DFT-LDA gives tetragonal Bi1 Fe1 O4 (No. 88) a magnetic moment per atom of 0.50 μB per atom.

HSE gives Sc2MnTeO8 (Cmmm) (spins ferromagnetic) a magnetic moment per atom of 0.25 μB per atom.

r²SCAN predicts that Magnéli phase V$_8$O$_{15}$ (uniaxially strained by +2.25% along [010]) has a magnetic moment per atom of 0.43 μB per atom.

r²SCAN predicts that cubic Cr1 Fe1 Ga1 Ru1 (No. 216) (cell parameters taken from CrRuFeAl) has a magnetic moment per atom of 0.78 μB per atom.

r²SCAN predicts that orthorhombic Mn4 Ti1 V3 (No. 69) (remark: doubtful) has a magnetic moment per atom of 0.09 μB per atom.

HSE gives rhombohedral S2 Tb1 Tl1 (No. 166) a magnetic moment per atom of 1.50 μB per atom.

B1WC predicts that monoclinic Mg1 Mn1 O8 W2 (No. 3) (parallel magnetic moments) has a magnetic moment per atom of 0.42 μB per atom.

PBEsol+SOC predicts that trigonal Ag1 Au1 Ce2 Si2 (No. 156) (uniaxially strained by -4.5% along [1-100]) has a magnetic moment per atom of 0.27 μB per atom.

optB88-vdW predicts that hexagonal Al3 B1 Co6 Y2 (No. 187) (uniaxially strained by -3% along [0001]) (remark: doubtful) has a magnetic moment per atom of 0.00 μB per atom.

vdW-DF2 predicts that cubic F6 Fe1 Nb1 (No. 225) (ferromagnetic (311) planes stacked antiferromagnetically) has a magnetic moment per atom of 0.00 μB per atom.

HSE gives ZnNiO2 (R3m) (spins parallel) a magnetic moment per atom of 0.50 μB per atom.

rVV10 predicts that tetragonal Ni4 Rh1 (No. 139) (+2% equibiaxial strain in (001), other strain components zero) has a magnetic moment per atom of 0.71 μB per atom.